Simulation summary

## SrGa₂B₂O₇ (Cmcm)
TASK results
calculated TASK band gap indirectness (E_dir − Eg): 0.04 eV

## SrMg₃SiN₄ (I4₁/a)
TASK results
calculated TASK band gap indirectness (E_dir − Eg): 0.30 eV

## indium gallium arsenide InGa₂As₃ (Cc)
TASK results
calculated TASK band gap indirectness (E_dir − Eg): 0.00 eV

## scheelite-type ThGeO₄
TASK results
calculated TASK band gap indirectness (E_dir − Eg): 0.00 eV